1. (100)-oriented Co2Ni3Al2 surface in C2/m, slab thickness = 7.5 Å: DFT (r2SCAN) (remark: doubtful: it includes the strain energy of another functional's geometry) surface energy 2.31 J/m2
2. (111)-oriented Mn3Ir surface in Pm-3m, slab thickness = 8.2 Å: DFT (r2SCAN) (remark: doubtful) surface energy 1.52 J/m2
3. (001)-oriented Pd2Au2Al surface in I4/mmm, slab thickness = 9.0 Å: SevenNet-0 (machine-learned potential) surface energy 1.10 J/m2
4. (10-10)-oriented Sc6FeSe2 surface in P-62m, slab thickness = 6.3 Å: DFT (r2SCAN) surface energy 0.75 J/m2
5. (100)-oriented Mo5Ag surface in P2/m, slab thickness = 8.0 Å: r2SCAN+SOC (remark: doubtful: it includes the strain energy of another functional's geometry) surface energy 2.88 J/m2
6. (001)-oriented wolframite-type gallium orthotantalate surface, slab thickness = 12.4 Å: SCAN+rVV10 (remark: doubtful: it includes the strain energy of another functional's geometry) surface energy 1.79 J/m2
7. (100)-oriented SrMgPt2Sn surface in I-4m2, slab thickness = 8.7 Å: DFT (PBEsol) surface energy 1.05 J/m2
8. RuNi2Cu in P-6m2, (11-20) surface, 5.1 Å film: hybrid DFT (HSE06) (remark: doubtful: it includes the strain energy of another functional's geometry) surface energy 1.53 J/m2